orthorhombic ordered Si$_{0.25}$Ge$_{0.75}$O$_{2}$ (space group No. 71), under biaxial strain of -1.5% in the (001) plane by PBEsol => longest center-to-vertex distance in the O coordination polyhedron 1.929 Å, perpendicular strain ε$_{⊥}$ along the (001) normal 0.484 %